{"compound": "monoclinic hafnium(IV) oxide", "system": "defect pair of an indium substitutional on hafnium and an indium substitutional on hafnium, charge -1, spin 1/2, about C1 symmetry, nucleus: Hf with 7 O at 2.04 to 2.27 Å, 4.78 Å from the atom with the most spin", "method": "r2SCAN on HSE06 geometries", "remark": "this charge is never the stable one; the isotropic part lacks core polarization", "isotropic hyperfine coupling constant of ¹⁷⁷Hf [MHz]": 1.75, "axial part (A∥ − A_iso)/2 of the ¹⁷⁷Hf hyperfine tensor [MHz]": 0.86}